Calculations on CuSn2 [Fm-3m] (on the lattice of IrSn2) with r²SCAN yield a G_VRH of 13.34 GPa, an aggregate Young's modulus Y (VRH) of 37.97 GPa, a C11 of 128.1 GPa, a C12 of 60.23 GPa, a C44 of 6.28 GPa and an isotropic Poisson ratio (VRH) of 0.424.
With PET-OMat-S (machine-learned potential), we obtain for RhCu7 [Fm-3m] (remark: without LO-TO splitting) a highest-frequency Γ mode without LO–TO splitting of 265 cm^-1.
With PBEsol, we obtain for LiZrIrSn [F-43m] a calculated lowest direct bandgap of 1.979 eV.
With rev-vdW-DF2, we obtain for PbH4 [I-43m] (remark: doubtful: two programs disagree under rev-vdW-DF2) a mean atomic volume of 18.1 Å^3/atom.
Calculations on Cs2HfF6 [Fm-3m] with SevenNet-0 (machine-learned potential) yield an E_form of -3.44 eV per atom.
Calculations on K5CuAs2 [R-3m] with PET-OMat-S (machine-learned potential) yield an E_form of -0.34 eV per atom.
Calculations on WCrSi4C6 [P3m1] (+1.6% biaxial strain in the (0001) plane) with MS0 yield a mean density of states in a window of roughly ±0.4 eV centred on E_F of 0.181 states/eV per atom, a spin polarization around the Fermi energy of 14.42 % and a largest local spin magnetic moment μ_spin of 2.140 Bohr magnetons.
Calculations on C18H16Cl2N4Pd [P-1] (at 1 GPa) with r²SCAN (remark: doubtful) yield a CBM effective mass of 8.50 m_0.
Calculations on C18H4Cl4As4S4 [P-1] (-3% uniaxial strain along [001]) with PET-OMat-S+D3(BJ) (machine-learned potential) yield a ΔE vs. the undeformed cell of 1.221 meV atom⁻¹ and a σ (uniaxial, tension positive) of -0.757 GPa.
With PBEsol+DMFT, we obtain for FeTi2Si2 [P4/mbm] (+0.5% biaxial strain in the (100) plane) a largest local d moment surviving at long times in the paramagnet of 0.719 Bohr magnetons, a largest instantaneous d-electron local moment of 1.816 Bohr magnetons and a quasiparticle mass enhancement of 1.874.
Calculations on Ni2PdAuSn2 [P4/nmm] with r²SCAN yield an E_form of -0.15 eV per atom.
Calculations on RuAg2O2F4 [C2/m] with PBEsol yield a mean atomic volume of 14.5 Å^3/atom.
With PBEsol, we obtain for Ta5WMo6 [Immm] (remark: without LO-TO splitting) a highest-frequency Γ mode without LO–TO splitting of 250 cm^-1.
With PBEsol, we obtain for CrFe5Al2 [I4/mmm] an E_form of -0.19 eV per atom.
Calculations on Pb3MgS4 [P4/mmm] with HLE16 yield a hole conductivity effective mass (directional harmonic mean) of 0.239 m_0.
With HSEsol, we obtain for Ba2CoPtN [P4/mmm] (remark: not the ground state; doubtful) a lowest zone-centre optic mode frequency (negative when imaginary) of 48.55 cm^-1.
With HSE06+D3(BJ), we obtain for C16H6S6 [C2/c] (at 1.5 GPa) a calculated energy band gap of 1.96 eV.
With PBEsol+DMFT, we obtain for TaNi3 [Pm-3m] a largest local d moment surviving at long times in the paramagnet of 0.103 Bohr magnetons, a largest instantaneous d-electron local moment of 1.050 Bohr magnetons and a quasiparticle mass enhancement of 1.178.
Calculations on PtP2 [Pa-3] (on the lattice of PtAs2) with HSEsol yield a calculated lowest direct bandgap of 1.457 eV.
With PBEsol, we obtain for HfSn2PtS8 [C2/m] (remark: doubtful) a CBM effective mass of 0.39 m_0.
Calculations on HfZr4C4O [I4/mmm] with SevenNet-l3i5 (machine-learned potential) yield an incompressibility of 248 GPa.
Calculations on Pd2CuIn [P4/mmm] with SCAN yield a mean density of states in a window of roughly ±0.2 eV centred on E_F of 0.209 states/eV per atom.
Calculations on Cs2PbF6 [Fm-3m] with TM (remark: doubtful: it includes the strain energy of another functional's geometry) yield an E_form of -2.50 eV per atom.
With OFR2, we obtain for U2CoPtSn [Pmc21] (remark: doubtful: it includes the strain energy of another functional's geometry) an E_form of -0.36 eV per atom.